Computed values

Compound	Symmetry	System	Functional	Remark	ΔE_sub [eV]
monoclinic Nb2O2F3	C2/c, #15	sulfur substitutional on oxygen (SO), 1 out of 8	MACE-MPA-0 (machine-learned potential)	-	3.31
cubic elemental selenium	Pm-3m, #221	substitutional iodine (ISe), 1 out of 32	r2SCAN meta-GGA	doubtful	0.49
monoclinic Hg2Zn2S3Te	Pm, #6	bromine substitutional on sulfur (BrS) (site 3 of 6), 1 out of 12	SevenNet-l3i5 (machine-learned potential)	-	-0.43
MoRh2	Pnma	Pt substituting for Rh (site 1 of 2), 1 in 16	HSE06 hybrid DFT	doubtful: it includes the strain energy of another functional's geometry	-0.09
rutile vanadium(IV) oxide	-	sulfur substitutional on oxygen (S_O), 1 out of 16	DFT (PBEsol)	-	3.94
B20 cobalt monosilicide	P2_13, #198	indium substitutional on cobalt (InCo), 1 out of 16	r2SCAN+rVV10	-	5.01
tetragonal chromium(III) nitride	I4/mmm, #139	cadmium substitutional on chromium (CdCr), 1 out of 16	DFT (PBEsol)	-	4.07
tetragonal MgRh2NiN	P4/mmm, #123	manganese substitutional on nickel (MnNi), 1 out of 6	MACE-MPA-0 (machine-learned potential)	-	-0.49
tetragonal Ti2V2GeSi	P4mm, #99	niobium substitutional on vanadium (Nb_V), 1 out of 8	DFT-LDA	doubtful: it includes the strain energy of another functional's geometry	0.36
stannite-type Cu2ZnSiTe4	-	nickel substitutional on zinc (NiZn), 1 out of 4	r2SCAN+rVV10	-	0.97
Sc5SiS4	I4/m	Al substituting for Si, 1 in 4	MACE-MPA-0 (machine-learned potential)	-	1.68
trigonal Ga2AlP2As	P3m1, #156	tin substitutional on phosphorus (SnP) (site 3 of 4), 1 out of 12	MS2	doubtful: it includes the strain energy of another functional's geometry	2.12
ScRh3B4	P63/m	Y substituting for Sc, 1 in 4	MACE-MPA-0 (machine-learned potential)	-	0.73
hexagonal Rh2Al5	P6_3/mmc, #194	tungsten substitutional on rhodium (WRh) (12-fold site), 1 out of 8	vdW-DF2	doubtful: it includes the strain energy of another functional's geometry	2.56
monoclinic Na2In2SiS6	Cc, #9	iodine substitutional on sulfur (IS) (site 1 of 6), 1 out of 24	r2SCAN+rVV10	-	1.55
rock-salt gallium monotelluride	-	aluminum substitutional on gallium (AlGa), 1 out of 27	DFT (PBEsol)	doubtful	-0.28
monoclinic gadolinium orthotantalate	P2/c, #13	lutetium substitutional on gadolinium (LuGd), 1 out of 4	r2SCAN meta-GGA	-	-0.04
tetragonal TaNbMo2	P4/mmm, #123	hafnium substitutional on tantalum (HfTa), 1 out of 8	SevenNet-l3i5 (machine-learned potential)	-	0.20
monoclinic Sc3GaN4	C2/m, #12	germanium substitutional on gallium (GeGa), 1 out of 4	SevenNet-l3i5 (machine-learned potential)	-	0.95
InGa2Sb3	C2	Al substituting for In, 1 in 6	DFT (PBEsol)	-	0.07
tetragonal Ba2IrAgN	P4/mmm, #123	phosphorus substitutional on nitrogen (PN), 1 out of 6	r2SCAN+D3(BJ)-ATM+SOC	doubtful: it includes the strain energy of another functional's geometry	0.43
monoclinic Ga4Al3N5P2	Cm, #8	germanium substitutional on gallium (GeGa) (site 3 of 4), 1 out of 8	mBEEF	doubtful: it includes the strain energy of another functional's geometry	2.22
trigonal SrPtIn	P31m, #157	lead substitutional on indium (PbIn), 1 out of 9	r2SCAN meta-GGA	-	0.23
cubic WCr4Ga	F-43m, #216	molybdenum substitutional on chromium (MoCr), 1 out of 16	rev-vdW-DF2	doubtful: it includes the strain energy of another functional's geometry	0.65